Calculated properties

Calculations on an O atom (bonded to 3 Ga; 2.90 Å from the defect) at interstitial H (charge -1; as H on metal; nearest metals Ga at 1.6 Å, Ga at 2.6 Å, Ga at 3.1 Å, Ga at 3.2 Å and Ga at 3.3 Å) in amorphous indium gallium oxide with an atomic In:Ga ratio of 1:5 with DFT (r2SCAN) (remark: not checked against measurements; a learned potential made the glass; usually not the lowest form at this charge; without the cell's charged background, about 0.2 eV higher per unit of positive charge; with the core hole its sign may differ) yield a ΔEB(O 1s, initial state) with respect to the pristine-film O average of -0.24 eV and an initial-state O 1s core-level binding energy shift relative to the same atom in the defect-free structure of -0.08 eV.

With DFT (r2SCAN), we obtain for an O atom (bonded to 1 In and 2 Ga; 3.52 Å from the defect) at an O vacancy holding one H (charge -1; as H on metal; the missing O was bonded to 2 In and 1 Zn; nearest metals Zn at 1.4 Å, Ga at 1.5 Å, In at 2.4 Å, Zn at 2.9 Å and Zn at 3.5 Å) in amorphous phase of InGaZnO₄ (3 K/ps quench) (remark: not checked against measurements; a learned potential made the glass; metals trap two of the electrons, and in HSE06 such forms are almost never as stable as charge +1; without the cell's charged background, about 0.2 eV higher per unit of positive charge; with the core hole its sign may differ) a ΔEB(O 1s, initial state) with respect to the pristine-film O average of -0.21 eV and an initial-state O 1s core-level binding energy shift relative to the same atom in the defect-free structure of 0.02 eV.

With DFT (r2SCAN), we obtain for an O atom (bonded to 1 In, 1 Ga and 1 Zn; 3.93 Å from the defect) at an O vacancy (charge +2; the missing O was bonded to 4 In; nearest metals In at 1.7 Å, In at 2.1 Å, In at 2.3 Å, In at 2.5 Å and Zn at 3.2 Å) in amorphous In-Ga-Zn oxide (In:Ga:Zn = 5:1:6) (remark: not checked against measurements; a learned potential made the glass; includes a lasting rearrangement of the glass; without the cell's charged background, about 0.2 eV higher per unit of positive charge; with the core hole its sign may differ) a ΔEB(O 1s, initial state) with respect to the pristine-film O average of -0.15 eV and an initial-state O 1s core-level binding energy shift relative to the same atom in the defect-free structure of -0.37 eV.

With DFT (r2SCAN), we obtain for an O atom (bonded to 1 Ga and 4 Zn; 3.41 Å from the defect) at an O vacancy holding two H (charge 0; as two H on metals; the missing O was bonded to 1 Ga and 3 Zn; nearest metals Ga at 1.9 Å, Zn at 2.0 Å, Zn at 2.0 Å, Zn at 2.3 Å and Ga at 3.4 Å) in amorphous multicomponent oxide with In, Ga and Zn cations in a mole ratio of 1:3:6 (remark: not checked against measurements; a learned potential made the glass; with the core hole its sign may differ) a ΔEB(O 1s, initial state) with respect to the pristine-film O average of 0.02 eV and an initial-state O 1s core-level binding energy shift relative to the same atom in the defect-free structure of 0.08 eV.

Calculations on an O atom (bonded to 4 Zn; 3.66 Å from the defect) at an O vacancy holding one H (charge -1; as H on metal; the missing O was bonded to 3 Ga; nearest metals In at 1.6 Å, Zn at 1.7 Å, In at 2.6 Å, Ga at 2.7 Å and Zn at 3.9 Å) in amorphous multicomponent oxide with In, Ga and Zn cations in a mole ratio of 1:2:1 with DFT (r2SCAN) (remark: not checked against measurements; a learned potential made the glass; metals trap two of the electrons, and in HSE06 such forms are almost never as stable as charge +1; without the cell's charged background, about 0.2 eV higher per unit of positive charge; with the core hole its sign may differ) yield a ΔEB(O 1s, initial state) with respect to the pristine-film O average of -0.18 eV and an initial-state O 1s core-level binding energy shift relative to the same atom in the defect-free structure of -0.31 eV.

Calculations on an O atom (bonded to 1 In and 2 Ga; 2.80 Å from the defect) at an O vacancy holding one H (charge -1; as H on metal; the missing O was bonded to 1 Ga and 2 Zn; nearest metals Zn at 1.6 Å, Ga at 1.6 Å, Zn at 2.2 Å, Zn at 2.6 Å and In at 3.3 Å) in amorphous multicomponent oxide with In, Ga and Zn cations in a mole ratio of 2:1:1 with DFT (r2SCAN) (remark: not checked against measurements; a learned potential made the glass; the structure isn't a minimum in HSE06; it may ionize in a larger cell; metals trap two of the electrons, and in HSE06 such forms are almost never as stable as charge +1; without the cell's charged background, about 0.2 eV higher per unit of positive charge; with the core hole its sign may differ) yield a ΔEB(O 1s, initial state) with respect to the pristine-film O average of 0.24 eV and an initial-state O 1s core-level binding energy shift relative to the same atom in the defect-free structure of 0.01 eV.

With DFT (r2SCAN), we obtain for an O atom (bonded to 2 In and 1 Ga; 2.71 Å from the defect) at interstitial H (charge -1; as H on metal; nearest metals In at 1.8 Å, In at 2.0 Å, Ga at 2.8 Å, In at 3.1 Å and Zn at 3.2 Å) in amorphous In-Ga-Zn oxide (In:Ga:Zn = 2:2:1) (remark: not checked against measurements; a learned potential made the glass; usually not the lowest form at this charge; without the cell's charged background, about 0.2 eV higher per unit of positive charge; with the core hole its sign may differ) a ΔEB(O 1s, initial state) with respect to the pristine-film O average of 0.48 eV and an initial-state O 1s core-level binding energy shift relative to the same atom in the defect-free structure of -0.04 eV.

With DFT (r2SCAN), we obtain for an O atom (bonded to 1 In, 1 Ga and 1 Zn; 2.88 Å from the defect) at an O vacancy holding one H (charge +1; as H on metal; the missing O was bonded to 1 In, 1 Ga and 2 Zn; nearest metals Ga at 1.7 Å, Zn at 2.1 Å, In at 2.5 Å, Zn at 2.8 Å and Zn at 3.5 Å) in amorphous multicomponent oxide with In, Ga and Zn cations in a mole ratio of 4:2:3 (remark: not checked against measurements; a learned potential made the glass; without the cell's charged background, about 0.2 eV higher per unit of positive charge; with the core hole its sign may differ) a ΔEB(O 1s, initial state) with respect to the pristine-film O average of 0.33 eV and an initial-state O 1s core-level binding energy shift relative to the same atom in the defect-free structure of 0.07 eV.

With DFT (r2SCAN), we obtain for an O atom (neighbours Ga at 1.94 Å (which has 5 O), Zn at 2.05 Å (4 O), In at 2.21 Å (5 O), In at 2.23 Å (6 O); 2.57 Å from the defect) at an O vacancy (charge +2; the missing O was bonded to 3 In and 1 Zn; nearest metals Zn at 2.1 Å, In at 2.4 Å, In at 2.7 Å, In at 2.8 Å and Ga at 3.2 Å) in amorphous multicomponent oxide with In, Ga and Zn cations in a mole ratio of 4:1:1 (remark: not checked against measurements; a learned potential made the glass; includes a lasting rearrangement of the glass; without the cell's charged background, about 0.2 eV higher per unit of positive charge; with the core hole its sign may differ) a ΔEB(O 1s, initial state) with respect to the pristine-film O average of 0.77 eV and an initial-state O 1s core-level binding energy shift relative to the same atom in the defect-free structure of 0.58 eV.

Calculations on an O atom (bonded to 2 In and 1 Ga; 3.28 Å from the defect) at an O vacancy (charge 0; the missing O was bonded to 4 In; nearest metals In at 1.8 Å, In at 2.2 Å, In at 2.3 Å, In at 2.4 Å and Ga at 3.6 Å) in amorphous In-Ga oxide (In:Ga = 3:1) with DFT (r2SCAN) (remark: not checked against measurements; a learned potential made the glass; with the core hole its sign may differ) yield a ΔEB(O 1s, initial state) with respect to the pristine-film O average of 0.10 eV and an initial-state O 1s core-level binding energy shift relative to the same atom in the defect-free structure of -0.32 eV.

Calculations on an O atom (bonded to 3 Ga; to 3 Ga and 1 Zn without the defect; 3.92 Å from the defect) at interstitial H (charge -1; as a hydroxyl; nearest metals Ga at 2.4 Å, Ga at 2.5 Å, In at 2.6 Å, Ga at 2.7 Å and In at 2.9 Å) in amorphous multicomponent oxide with In, Ga and Zn cations in a mole ratio of 1:4:1 with DFT (r2SCAN) (remark: not checked against measurements; a learned potential made the glass; metals trap two of the electrons, and in HSE06 such forms are almost never as stable as charge +1; includes a lasting rearrangement of the glass; without the cell's charged background, about 0.2 eV higher per unit of positive charge; with the core hole its sign may differ) yield a ΔEB(O 1s, initial state) with respect to the pristine-film O average of 0.08 eV and an initial-state O 1s core-level binding energy shift relative to the same atom in the defect-free structure of -0.49 eV.

With DFT (r2SCAN), we obtain for an O atom (bonded to 2 In, 1 Ga and 1 Zn; 2.47 Å from the defect) at interstitial H (charge -1; as H on metal; nearest metals Ga at 1.7 Å, In at 1.9 Å, Zn at 2.7 Å, In at 3.1 Å and Zn at 3.2 Å) in amorphous multicomponent oxide with In, Ga and Zn cations in a mole ratio of 1:1:2 (remark: not checked against measurements; a learned potential made the glass; usually not the lowest form at this charge; without the cell's charged background, about 0.2 eV higher per unit of positive charge; with the core hole its sign may differ) a ΔEB(O 1s, initial state) with respect to the pristine-film O average of 0.11 eV and an initial-state O 1s core-level binding energy shift relative to the same atom in the defect-free structure of 0.04 eV.